Calculated properties

| Formula | Case | Method | Remark | Reaction energy (each species adsorbed separately) [eV] |
|---|---|---|---|---|
| reaction Ni(EtCp)* + H* → Ni* + EtCpH* on Si-terminated NiSi2(111) | EtCpH: 1-ethylcyclopentadiene | RPBE//rev-vdW-DF2 | this method puts whole depositions too far uphill | 0.10 |